crystal & system & functional & ¹⁷O HFC principal value A$_{ii}$ (lowest in magnitude) [MHz] & intermediate-magnitude principal value of the ¹⁷O hyperfine tensor [MHz] & largest-magnitude principal value of the ¹⁷O hyperfine tensor [MHz] & core-polarization contribution to the ¹⁷O isotropic hyperfine coupling constant [MHz] \\
\hline
m-hafnium(IV) oxide & mercury-for-hafnium substitution, charge -1, spin 1/2, about C1 symmetry, nucleus: O with 3 Hf at 2.14 to 2.21 Å and 1 Hg at 2.21 Å, 4.36 Å from the atom with the most spin & HSE06 & -12.8 & -13.0 & -58.5 & 12.8 \\